DFT results

compound	space group	system	theory	remark	result
ordered Hf0.5Zr0.5TaSe4	#8	I at the Se position (site 6 of 8), 1 out of 16	DFT (LDA)	-	DOS within ~0.4 eV of EF 0.417 states/eV per atom
AlB2-type molybdenum diboride	-	N at the B position, N doping level: 2.78%	vdW-DF3-opt2	-	DOS within ~0.4 eV of EF 0.431 states/eV per atom
V2CrS6	#2	-	SOGGA11	-	DOS within ~0.4 eV of EF 0.574 states/eV per atom; spin polarisation near the Fermi level -8.69 %; maximum local spin moment 1.927 Bohr magnetons
Li2IrBr4Cl2	#2	-	optPBE-vdW	-	DOS within ~0.4 eV of EF 0.692 states/eV per atom; mixing energy relative to Li2IrCl6 and Li2IrBr6 in the R-3 structure -0.298 meV atom⁻¹
U3Fe2Si7	#10	Nb at the U position (next to 2 Fe and 12 Si), 1 out of 6	PBEsol+SOC	doubtful	DOS within ~0.4 eV of EF 1.213 states/eV per atom; net magnetic moment of the simulation cell (spin only) 4.498 Bohr magnetons; maximum local spin moment 1.108 Bohr magnetons; max. abs. orbital moment on a single atom 1.518 Bohr magnetons
La2Rh4AgSb3	P-4m2	neutral La-on-Rh antisite (site 2 of 3), 30-atom cell	vdW-DF3-opt2	doubtful: the average over energy may be far from the value at the Fermi level itself, and can even change the other way	DOS within ~0.4 eV of EF 0.577 states/eV per atom
Hf2Pt9In	#123	-	DFT-PBEsol	-	DOS within ~0.4 eV of EF 0.394 states/eV per atom
UOs2	#194	-	MS0	-	DOS within ~0.4 eV of EF 1.611 states/eV per atom
Ta4CrCo7	#5	intermediate pair	DFT-HSE06	doubtful: the cells may be in different spin or electronic states, so their differences needn't come from the stated change	DOS within ~0.4 eV of EF 0.687 states/eV per atom
Fe6BGe2	#189	Si at the Ge position, 1 out of 6	DFT-HSE06	-	DOS within ~0.4 eV of EF 0.312 states/eV per atom; spin polarisation near the Fermi level -25.45 %; net magnetic moment of the simulation cell (spin only) 44.87 Bohr magnetons; maximum local spin moment 2.830 Bohr magnetons
Ba3Zn2Sn2	C2/m	Y substituting for Ba (8-fold site), 1 in 12	DFT-PBEsol	-	DOS within ~0.4 eV of EF 0.694 states/eV per atom
PdCu6Zn	P-6m2	Ag substituting for Zn, 1 in 6	DFT-PBEsol	-	DOS within ~0.4 eV of EF 0.328 states/eV per atom
IrAgCu6	#123	Cd at the Ag position, 1 out of 4	MS-PBEl	-	DOS within ~0.4 eV of EF 0.582 states/eV per atom
NbWS4	#1	neutral H interstitial defect, 36 atoms per supercell	DFT-r2SCAN	-	DOS within ~0.4 eV of EF 0.359 states/eV per atom
cubic perovskite BaMoO3	Pm-3m	Ge substituting for Mo, 14.3% Ge	DFT-HSE06	-	DOS within ~0.4 eV of EF 0.240 states/eV per atom
B2 VRu	-	-	DFT-HSE06	-	DOS within ~0.4 eV of EF 1.160 states/eV per atom
MnPdPt3Zn3	Pmmm	-	DFT-PBEsol	-	DOS within ~0.4 eV of EF 0.286 states/eV per atom; spin polarisation near the Fermi level -4.84 %; polycrystalline shear modulus in the Voigt-Reuss-Hill approximation 74.15 GPa; VRH-averaged elastic modulus E 197.0 GPa; highest Γ-point phonon frequency of the simulation cell 229.8 1/cm; maximum local spin moment 3.828 Bohr magnetons
Hf2Zr3Sb3	#193	Ti at the Hf position, 1 out of 8	DFT-PBEsol	-	DOS within ~0.4 eV of EF 0.857 states/eV per atom
PtNi3Cu2Al4	#156	Cd at the Al position (next to 3 Al, 2 Ni and 3 Pt), 1 out of 16	DFT-HSE06	-	DOS within ~0.4 eV of EF 0.354 states/eV per atom
Ba6Pt2Au	#162	neutral Ba-site vacancy, 27 atoms per supercell	HSE03	doubtful	DOS within ~0.4 eV of EF 0.574 states/eV per atom
Y2Pd3ZnSi4	P-4m2	Ag substituting for Pd (4-fold site), 1 in 12	DFT-PBEsol	-	DOS within ~0.4 eV of EF 0.323 states/eV per atom
Y2AgSn	P4/mmm	Au substituting for Ag, 1 in 8	r2SCAN+rVV10	-	DOS within ~0.4 eV of EF 0.712 states/eV per atom
Ca2PtAuN	#123	neutral N-site vacancy, 30 atoms per supercell	DFT-r2SCAN	-	DOS within ~0.4 eV of EF 0.408 states/eV per atom
A15 Nb3Ir	-	Ag at the Ir position, 1 out of 8	DFT-HSE06	-	DOS within ~0.4 eV of EF 0.584 states/eV per atom